Formula, Functional, Remark, n-SBH [eV], p-SBH [eV]
"WSi2/Si(001) stack, with interfacial Hf", r2SCAN with HSE06 band edges, this method failed its lab check, 0.44, 0.68
Ti(10-11)/ML MoSSe (S side down) contact, r2SCAN+rVV10 with HSE06 band edges, "the sheet didn't stay whole; this method failed a lab check: a barrier's change between two contacts, against spectra", 0.937, 1.01
HfW2 on ZnO(0001), r2SCAN with HSE06 band edges, this method failed its lab check, -0.25, 2.75
hexagonal TaB2(10-12)/triclinic Fe3Al2Si3(001) interface, r2SCAN+rVV10 with HSE06 band edges, this method failed a lab check: a barrier's change between two metals on one substrate, 0.77, 0.23
Pm-3n Nb3Sn(100) on Fm-3m YN(100), r2SCAN+rVV10 with HSE06 band edges, this method failed a lab check: a barrier's change between two metals on one substrate, -0.21, 1.28
hexagonal MoP(0001)/orthorhombic SnWO4(010) interface, r2SCAN+rVV10 with HSE06 band edges, this method failed a lab check: a barrier's change between two metals on one substrate, 0.11, 1.67
Ti5Ge3/AlSb(001) stack, r2SCAN with HSE06 band edges, this method failed a lab check: a barrier's change between two contacts on one III–V crystal; this method failed a lab check: a barrier's change between two nitrides or other such compounds on Si or Ge, 0.88, 0.69
TaNi3/InGaP2(001) stack, r2SCAN with HSE06 band edges, this method failed its lab check, 0.83, 0.90